Simulation summary

- Co$_2$AlSi$_2$ (No. 164), point defect $\mathrm{Be_{Si}}$, 16.7% Be-doped: PBEsol+DMFT largest local d moment surviving at long times in the paramagnet 0.094 μ_B, largest instantaneous d-electron local moment 1.299 μ_B
- Ba$_2$FeGe$_2$O$_7$ (No. 113): PBEsol+DMFT largest local d moment surviving at long times in the paramagnet 3.848 μ_B, largest instantaneous d-electron local moment 3.868 μ_B
- TiVW$_4$N$_6$ (No. 6), neutral point defect $\mathrm{Va_{W}}$ (site 2 of 4), 24-atom simulation cell: PBEsol+DMFT largest local d moment surviving at long times in the paramagnet 0.131 μ_B, largest instantaneous d-electron local moment 1.707 μ_B
- HfTiSSe$_3$ (No. 156), point defect $\mathrm{As_{Se}}$ (site 6 of 6), 1 out of 18: PBEsol+DMFT largest local d moment surviving at long times in the paramagnet 0.051 μ_B, largest instantaneous d-electron local moment 1.463 μ_B
- Mn2Ge (P63/mmc): PBEsol+DMFT largest local d moment surviving at long times in the paramagnet 2.647 μ_B, largest instantaneous d-electron local moment 3.025 μ_B
- CoCrP2 (Pmc21), neutral Co-on-P antisite (next to 2 Co, 4 Cr and 2 P), 32-atom cell: PBEsol+DMFT largest local d moment surviving at long times in the paramagnet 0.773 μ_B, largest instantaneous d-electron local moment 2.056 μ_B
- Ti$_4$RhCo (No. 123): PBEsol+DMFT largest local d moment surviving at long times in the paramagnet 0.265 μ_B, largest instantaneous d-electron local moment 1.647 μ_B
- Hf$_4$Fe (No. 87): PBEsol+DMFT largest local d moment surviving at long times in the paramagnet 0.438 μ_B, largest instantaneous d-electron local moment 1.733 μ_B, QP mass enhancement 1.221
- KAgRuCl$_6$ (No. 149): PBEsol+DMFT largest local d moment surviving at long times in the paramagnet 1.755 μ_B, largest instantaneous d-electron local moment 2.128 μ_B
- Fe$_2$Pd$_2$NiPt$_5$ (No. 1): PBEsol+DMFT largest local d moment surviving at long times in the paramagnet 2.874 μ_B, largest instantaneous d-electron local moment 3.025 μ_B
- stannite Cu$_2$CdSiTe$_4$ (No. 121), point defect $\mathrm{Mo_{Cu}}$, 1 out of 8: PBEsol+DMFT largest local d moment surviving at long times in the paramagnet 1.942 μ_B, largest instantaneous d-electron local moment 2.454 μ_B
- MnCo3Se4 (P-43m): PBEsol+DMFT largest local d moment surviving at long times in the paramagnet 3.678 μ_B, largest instantaneous d-electron local moment 3.848 μ_B